compound	case	method	remark	σ$_{ion}$ (total, electron impact, 50 eV) [Å²]	σ$_{ion}$ (total, electron impact, 70 eV) [Å²]	σ$_{ion}$ (total, electron impact, 100 eV) [Å²]	σ$_{ion}$ (total, electron impact, 200 eV) [Å²]	σ$_{ion}$ (total, electron impact, 500 eV) [Å²]	σ$_{ion}$ (total, electron impact, 1000 eV) [Å²]
gaseous SnF	name: tin monofluoride	binary-encounter-Bethe (BEB) theory on Hartree-Fock orbitals with an ωB97M-V threshold	not checked against measurements	4.98	5.05	4.80	3.75	2.21	1.34